First-principles data

crystal & functional & remark & result \\
\hline
(HfO$_{2}$)$_{0.872}$(SiO$_{2}$)$_{0.103}$(Ta$_{2}$O$_{5}$)$_{0.026}$ glass & r2SCAN+rVV10 & a learned potential made the glass; this method failed its lab check; its conductivities tend to be low & Allen–Feldman thermal conductivity κ$_{AF}$ at T = 600 K 0.961 W m⁻¹ K⁻¹ \\
H$_{49}$C$_{40}$B$_{11}$ glass (1.324 g/cm3) & r2SCAN+rVV10 & a learned potential made the glass; this method failed its lab check; its conductivities tend to be low & Allen–Feldman thermal conductivity κ$_{AF}$ at T = 100 K 0.266 W m⁻¹ K⁻¹; Allen–Feldman thermal conductivity κ$_{AF}$ at T = 150 K 0.366 W m⁻¹ K⁻¹; Allen–Feldman thermal conductivity κ$_{AF}$ at T = 200 K 0.446 W m⁻¹ K⁻¹; Allen–Feldman thermal conductivity κ$_{AF}$ at T = 250 K 0.510 W m⁻¹ K⁻¹; Allen–Feldman thermal conductivity κ$_{AF}$ at T = 400 K 0.642 W m⁻¹ K⁻¹; Allen–Feldman thermal conductivity κ$_{AF}$ at T = 500 K 0.696 W m⁻¹ K⁻¹ \\
Ge$_{22}$Si$_{24}$Te$_{6}$S$_{48}$ glass (at.%) & r2SCAN+rVV10 & a learned potential made the glass; this method failed its lab check; its conductivities tend to be low & Allen–Feldman thermal conductivity κ$_{AF}$ at T = 100 K 0.168 W m⁻¹ K⁻¹; Allen–Feldman thermal conductivity κ$_{AF}$ at T = 150 K 0.188 W m⁻¹ K⁻¹; Allen–Feldman thermal conductivity κ$_{AF}$ at T = 200 K 0.198 W m⁻¹ K⁻¹; Allen–Feldman thermal conductivity κ$_{AF}$ at T = 250 K 0.204 W m⁻¹ K⁻¹; Allen–Feldman thermal conductivity κ$_{AF}$ at T = 400 K 0.212 W m⁻¹ K⁻¹; Allen–Feldman thermal conductivity κ$_{AF}$ at T = 500 K 0.215 W m⁻¹ K⁻¹ \\
amorphous As7Sb7Te86 & r2SCAN+rVV10 & a learned potential made the glass; this method failed its lab check; its conductivities tend to be low & Allen–Feldman thermal conductivity κ$_{AF}$ at T = 600 K 0.147 W m⁻¹ K⁻¹ \\
(TiO$_{2}$)$_{0.549}$(ZrO$_{2}$)$_{0.352}$(La$_{2}$O$_{3}$)$_{0.099}$ glass & r2SCAN+rVV10 & a learned potential made the glass; this method failed its lab check; its conductivities tend to be low & Allen–Feldman thermal conductivity κ$_{AF}$ at T = 600 K 1.15 W m⁻¹ K⁻¹ \\
Ga$_{12}$Ge$_{26}$As$_{31}$Se$_{31}$ glass (at.%) & r2SCAN+rVV10 & a learned potential made the glass; this method failed its lab check; its conductivities tend to be low & Allen–Feldman thermal conductivity κ$_{AF}$ at T = 600 K 0.211 W m⁻¹ K⁻¹ \\
Ge$_{45}$Te$_{50}$Se$_{5}$ glass (at.%) & r2SCAN+rVV10 & a learned potential made the glass; this method failed its lab check; its conductivities tend to be low & Allen–Feldman thermal conductivity κ$_{AF}$ at T = 600 K 0.176 W m⁻¹ K⁻¹ \\
amorphous Zn62Ga38 oxide & r2SCAN+rVV10 & a learned potential made the glass; this method failed its lab check; its conductivities tend to be low & Allen–Feldman thermal conductivity κ$_{AF}$ at T = 100 K 0.481 W m⁻¹ K⁻¹; Allen–Feldman thermal conductivity κ$_{AF}$ at T = 150 K 0.613 W m⁻¹ K⁻¹; Allen–Feldman thermal conductivity κ$_{AF}$ at T = 200 K 0.698 W m⁻¹ K⁻¹; Allen–Feldman thermal conductivity κ$_{AF}$ at T = 250 K 0.756 W m⁻¹ K⁻¹; Allen–Feldman thermal conductivity κ$_{AF}$ at T = 400 K 0.843 W m⁻¹ K⁻¹; Allen–Feldman thermal conductivity κ$_{AF}$ at T = 500 K 0.869 W m⁻¹ K⁻¹ \\
amorphous Zn74Sn26 oxide & r2SCAN+rVV10 & a learned potential made the glass; this method failed its lab check; its conductivities tend to be low & Allen–Feldman thermal conductivity κ$_{AF}$ at T = 100 K 0.467 W m⁻¹ K⁻¹; Allen–Feldman thermal conductivity κ$_{AF}$ at T = 150 K 0.608 W m⁻¹ K⁻¹; Allen–Feldman thermal conductivity κ$_{AF}$ at T = 200 K 0.704 W m⁻¹ K⁻¹; Allen–Feldman thermal conductivity κ$_{AF}$ at T = 250 K 0.769 W m⁻¹ K⁻¹; Allen–Feldman thermal conductivity κ$_{AF}$ at T = 400 K 0.868 W m⁻¹ K⁻¹; Allen–Feldman thermal conductivity κ$_{AF}$ at T = 500 K 0.896 W m⁻¹ K⁻¹ \\
Se$_{60}$Ge$_{30}$Ga$_{10}$ glass & r2SCAN+rVV10 & a learned potential made the glass; this method failed its lab check; its conductivities tend to be low & Allen–Feldman thermal conductivity κ$_{AF}$ at T = 600 K 0.191 W m⁻¹ K⁻¹ \\
amorphous Si$_{0.71}$Sr$_{0.19}$La$_{0.1}$O$_{0.5}$N$_{0.84}$ & r2SCAN+rVV10 & a learned potential made the glass; this method failed its lab check; its conductivities tend to be low & Allen–Feldman thermal conductivity κ$_{AF}$ at T = 100 K 0.354 W m⁻¹ K⁻¹; Allen–Feldman thermal conductivity κ$_{AF}$ at T = 150 K 0.522 W m⁻¹ K⁻¹; Allen–Feldman thermal conductivity κ$_{AF}$ at T = 200 K 0.647 W m⁻¹ K⁻¹; Allen–Feldman thermal conductivity κ$_{AF}$ at T = 250 K 0.739 W m⁻¹ K⁻¹; Allen–Feldman thermal conductivity κ$_{AF}$ at T = 400 K 0.901 W m⁻¹ K⁻¹; Allen–Feldman thermal conductivity κ$_{AF}$ at T = 500 K 0.958 W m⁻¹ K⁻¹ \\
(HfO$_{2}$)$_{0.425}$(ZrO$_{2}$)$_{0.324}$(La$_{2}$O$_{3}$)$_{0.117}$(MgO)$_{0.134}$ glass & r2SCAN+rVV10 & a learned potential made the glass; this method failed its lab check; its conductivities tend to be low & Allen–Feldman thermal conductivity κ$_{AF}$ at T = 100 K 0.406 W m⁻¹ K⁻¹; Allen–Feldman thermal conductivity κ$_{AF}$ at T = 150 K 0.567 W m⁻¹ K⁻¹; Allen–Feldman thermal conductivity κ$_{AF}$ at T = 200 K 0.684 W m⁻¹ K⁻¹; Allen–Feldman thermal conductivity κ$_{AF}$ at T = 250 K 0.766 W m⁻¹ K⁻¹; Allen–Feldman thermal conductivity κ$_{AF}$ at T = 400 K 0.892 W m⁻¹ K⁻¹; Allen–Feldman thermal conductivity κ$_{AF}$ at T = 500 K 0.930 W m⁻¹ K⁻¹ \\
amorphous Si38H35C27 at 2.136 g/cm³ & r2SCAN+rVV10 & a learned potential made the glass; the alloy has partly unmixed; this method failed its lab check; its conductivities tend to be low & Allen–Feldman thermal conductivity κ$_{AF}$ at T = 600 K 0.883 W m⁻¹ K⁻¹ \\
Sn$_{9}$Te$_{74}$S$_{17}$ glass (at.%) & r2SCAN+rVV10 & a learned potential made the glass; this method failed its lab check; its conductivities tend to be low & Allen–Feldman thermal conductivity κ$_{AF}$ at T = 600 K 0.137 W m⁻¹ K⁻¹ \\
(HfO$_{2}$)$_{0.675}$(Sc$_{2}$O$_{3}$)$_{0.325}$ glass & r2SCAN+rVV10 & a learned potential made the glass; this method failed its lab check; its conductivities tend to be low & Allen–Feldman thermal conductivity κ$_{AF}$ at T = 100 K 0.424 W m⁻¹ K⁻¹; Allen–Feldman thermal conductivity κ$_{AF}$ at T = 150 K 0.615 W m⁻¹ K⁻¹; Allen–Feldman thermal conductivity κ$_{AF}$ at T = 200 K 0.758 W m⁻¹ K⁻¹; Allen–Feldman thermal conductivity κ$_{AF}$ at T = 250 K 0.859 W m⁻¹ K⁻¹; Allen–Feldman thermal conductivity κ$_{AF}$ at T = 400 K 1.02 W m⁻¹ K⁻¹; Allen–Feldman thermal conductivity κ$_{AF}$ at T = 500 K 1.06 W m⁻¹ K⁻¹ \\
amorphous Si64C36 at 2.368 g/cm³ & r2SCAN+rVV10 & a learned potential made the glass; this method failed its lab check; its conductivities tend to be low & Allen–Feldman thermal conductivity κ$_{AF}$ at T = 600 K 0.935 W m⁻¹ K⁻¹ \\
(Al$_{2}$O$_{3}$)$_{0.546}$(SiO$_{2}$)$_{0.319}$(La$_{2}$O$_{3}$)$_{0.134}$ glass & r2SCAN+rVV10 & a learned potential made the glass; this method failed its lab check; its conductivities tend to be low & Allen–Feldman thermal conductivity κ$_{AF}$ at T = 600 K 1.23 W m⁻¹ K⁻¹ \\
(HfO$_{2}$)$_{0.497}$(SiO$_{2}$)$_{0.422}$(La$_{2}$O$_{3}$)$_{0.081}$ glass & r2SCAN+rVV10 & a learned potential made the glass; this method failed its lab check; its conductivities tend to be low & Allen–Feldman thermal conductivity κ$_{AF}$ at T = 100 K 0.314 W m⁻¹ K⁻¹; Allen–Feldman thermal conductivity κ$_{AF}$ at T = 150 K 0.421 W m⁻¹ K⁻¹; Allen–Feldman thermal conductivity κ$_{AF}$ at T = 200 K 0.499 W m⁻¹ K⁻¹; Allen–Feldman thermal conductivity κ$_{AF}$ at T = 250 K 0.556 W m⁻¹ K⁻¹; Allen–Feldman thermal conductivity κ$_{AF}$ at T = 400 K 0.654 W m⁻¹ K⁻¹; Allen–Feldman thermal conductivity κ$_{AF}$ at T = 500 K 0.688 W m⁻¹ K⁻¹ \\
(SnO$_{2}$)$_{0.765}$(Al$_{2}$O$_{3}$)$_{0.235}$ glass & r2SCAN+rVV10 & a learned potential made the glass; this method failed its lab check; its conductivities tend to be low & Allen–Feldman thermal conductivity κ$_{AF}$ at T = 100 K 0.416 W m⁻¹ K⁻¹; Allen–Feldman thermal conductivity κ$_{AF}$ at T = 150 K 0.588 W m⁻¹ K⁻¹; Allen–Feldman thermal conductivity κ$_{AF}$ at T = 200 K 0.715 W m⁻¹ K⁻¹; Allen–Feldman thermal conductivity κ$_{AF}$ at T = 250 K 0.808 W m⁻¹ K⁻¹; Allen–Feldman thermal conductivity κ$_{AF}$ at T = 400 K 0.959 W m⁻¹ K⁻¹; Allen–Feldman thermal conductivity κ$_{AF}$ at T = 500 K 1.01 W m⁻¹ K⁻¹ \\
S$_{70}$As$_{30}$ glass & r2SCAN+rVV10 & a learned potential made the glass; this method failed its lab check; its conductivities tend to be low & Allen–Feldman thermal conductivity κ$_{AF}$ at T = 600 K 0.182 W m⁻¹ K⁻¹ \\
Ge$_{5}$Si$_{15}$Se$_{80}$ glass (at.%) & r2SCAN+rVV10 & a learned potential made the glass; this method failed its lab check; its conductivities tend to be low & Allen–Feldman thermal conductivity κ$_{AF}$ at T = 600 K 0.126 W m⁻¹ K⁻¹ \\
Ge$_{8}$Sb$_{36}$Te$_{56}$ glass (at.%) & r2SCAN+rVV10 & a learned potential made the glass; this method failed its lab check; its conductivities tend to be low & Allen–Feldman thermal conductivity κ$_{AF}$ at T = 100 K 0.145 W m⁻¹ K⁻¹; Allen–Feldman thermal conductivity κ$_{AF}$ at T = 150 K 0.150 W m⁻¹ K⁻¹; Allen–Feldman thermal conductivity κ$_{AF}$ at T = 200 K 0.153 W m⁻¹ K⁻¹; Allen–Feldman thermal conductivity κ$_{AF}$ at T = 250 K 0.154 W m⁻¹ K⁻¹; Allen–Feldman thermal conductivity κ$_{AF}$ at T = 400 K 0.155 W m⁻¹ K⁻¹; Allen–Feldman thermal conductivity κ$_{AF}$ at T = 500 K 0.155 W m⁻¹ K⁻¹ \\
amorphous Sb36Se33Te31 & r2SCAN+rVV10 & a learned potential made the glass; this method failed its lab check; its conductivities tend to be low & Allen–Feldman thermal conductivity κ$_{AF}$ at T = 600 K 0.167 W m⁻¹ K⁻¹ \\
(Ta$_{2}$O$_{5}$)$_{0.59}$(Al$_{2}$O$_{3}$)$_{0.41}$ glass & r2SCAN+rVV10 & a learned potential made the glass; this method failed its lab check; its conductivities tend to be low & Allen–Feldman thermal conductivity κ$_{AF}$ at T = 100 K 0.343 W m⁻¹ K⁻¹; Allen–Feldman thermal conductivity κ$_{AF}$ at T = 150 K 0.482 W m⁻¹ K⁻¹; Allen–Feldman thermal conductivity κ$_{AF}$ at T = 200 K 0.585 W m⁻¹ K⁻¹; Allen–Feldman thermal conductivity κ$_{AF}$ at T = 250 K 0.663 W m⁻¹ K⁻¹; Allen–Feldman thermal conductivity κ$_{AF}$ at T = 400 K 0.801 W m⁻¹ K⁻¹; Allen–Feldman thermal conductivity κ$_{AF}$ at T = 500 K 0.848 W m⁻¹ K⁻¹ \\
amorphous Si94Zn6 oxide & r2SCAN+rVV10 & a learned potential made the glass; the cells have voids; this method failed its lab check; its conductivities tend to be low & Allen–Feldman thermal conductivity κ$_{AF}$ at T = 600 K 1.08 W m⁻¹ K⁻¹ \\
amorphous Al60Si40 oxynitride with 31% N & r2SCAN+rVV10 & a learned potential made the glass; this method failed its lab check; its conductivities tend to be low & Allen–Feldman thermal conductivity κ$_{AF}$ at T = 100 K 0.508 W m⁻¹ K⁻¹; Allen–Feldman thermal conductivity κ$_{AF}$ at T = 150 K 0.801 W m⁻¹ K⁻¹; Allen–Feldman thermal conductivity κ$_{AF}$ at T = 200 K 1.03 W m⁻¹ K⁻¹; Allen–Feldman thermal conductivity κ$_{AF}$ at T = 250 K 1.19 W m⁻¹ K⁻¹; Allen–Feldman thermal conductivity κ$_{AF}$ at T = 400 K 1.48 W m⁻¹ K⁻¹; Allen–Feldman thermal conductivity κ$_{AF}$ at T = 500 K 1.57 W m⁻¹ K⁻¹ \\
(ZrO$_{2}$)$_{0.7}$(PbO)$_{0.3}$ glass & r2SCAN+rVV10 & a learned potential made the glass; this method failed its lab check; its conductivities tend to be low & Allen–Feldman thermal conductivity κ$_{AF}$ at T = 600 K 0.822 W m⁻¹ K⁻¹ \\
(La$_{2}$O$_{3}$)$_{0.361}$(HfO$_{2}$)$_{0.639}$ glass & r2SCAN+rVV10 & a learned potential made the glass; this method failed its lab check; its conductivities tend to be low & Allen–Feldman thermal conductivity κ$_{AF}$ at T = 100 K 0.397 W m⁻¹ K⁻¹; Allen–Feldman thermal conductivity κ$_{AF}$ at T = 150 K 0.526 W m⁻¹ K⁻¹; Allen–Feldman thermal conductivity κ$_{AF}$ at T = 200 K 0.616 W m⁻¹ K⁻¹; Allen–Feldman thermal conductivity κ$_{AF}$ at T = 250 K 0.678 W m⁻¹ K⁻¹; Allen–Feldman thermal conductivity κ$_{AF}$ at T = 400 K 0.771 W m⁻¹ K⁻¹; Allen–Feldman thermal conductivity κ$_{AF}$ at T = 500 K 0.798 W m⁻¹ K⁻¹ \\
(SiO$_{2}$)$_{0.64}$(GeO$_{2}$)$_{0.36}$ glass & r2SCAN+rVV10 & a learned potential made the glass; this method failed its lab check; its conductivities tend to be low & Allen–Feldman thermal conductivity κ$_{AF}$ at T = 600 K 0.853 W m⁻¹ K⁻¹ \\
(SnO$_{2}$)$_{0.658}$(In$_{2}$O$_{3}$)$_{0.208}$(Al$_{2}$O$_{3}$)$_{0.134}$ glass & r2SCAN+rVV10 & a learned potential made the glass; this method failed its lab check; its conductivities tend to be low & Allen–Feldman thermal conductivity κ$_{AF}$ at T = 100 K 0.414 W m⁻¹ K⁻¹; Allen–Feldman thermal conductivity κ$_{AF}$ at T = 150 K 0.559 W m⁻¹ K⁻¹; Allen–Feldman thermal conductivity κ$_{AF}$ at T = 200 K 0.662 W m⁻¹ K⁻¹; Allen–Feldman thermal conductivity κ$_{AF}$ at T = 250 K 0.735 W m⁻¹ K⁻¹; Allen–Feldman thermal conductivity κ$_{AF}$ at T = 400 K 0.852 W m⁻¹ K⁻¹; Allen–Feldman thermal conductivity κ$_{AF}$ at T = 500 K 0.888 W m⁻¹ K⁻¹ \\
(Ta$_{2}$O$_{5}$)$_{0.547}$(Al$_{2}$O$_{3}$)$_{0.162}$(HfO$_{2}$)$_{0.291}$ glass & r2SCAN+rVV10 & a learned potential made the glass; this method failed its lab check; its conductivities tend to be low & Allen–Feldman thermal conductivity κ$_{AF}$ at T = 100 K 0.351 W m⁻¹ K⁻¹; Allen–Feldman thermal conductivity κ$_{AF}$ at T = 150 K 0.482 W m⁻¹ K⁻¹; Allen–Feldman thermal conductivity κ$_{AF}$ at T = 200 K 0.581 W m⁻¹ K⁻¹; Allen–Feldman thermal conductivity κ$_{AF}$ at T = 250 K 0.655 W m⁻¹ K⁻¹; Allen–Feldman thermal conductivity κ$_{AF}$ at T = 400 K 0.784 W m⁻¹ K⁻¹; Allen–Feldman thermal conductivity κ$_{AF}$ at T = 500 K 0.827 W m⁻¹ K⁻¹ \\
As$_{32}$Te$_{29}$Se$_{39}$ glass (at.%) & r2SCAN+rVV10 & a learned potential made the glass; this method failed its lab check; its conductivities tend to be low & Allen–Feldman thermal conductivity κ$_{AF}$ at T = 600 K 0.137 W m⁻¹ K⁻¹ \\